Computed values

Crystal  Case  Functional  d(Sn–N) at the TS (bond cleaved) [Å]  Lower bound on the imaginary frequency of the transition state [cm^-1]
OH-terminated β-Ga₂O₃(010) with 5.8 terminal OH/nm² plus 5.8 bridging OH/nm²  reaction O-SnMe(NMe2)2* + H2O → O-SnMe(NMe2)(OH)* + HNMe2 (co-reactant's ligand exchange; following O-H* + SnMe(NMe2)3 → O-SnMe(NMe2)2* + HNMe2; the grafted Sn is bonded to one O and one OH of the surface), 1.37 nm² cell  r2SCAN+rVV10  2.12  87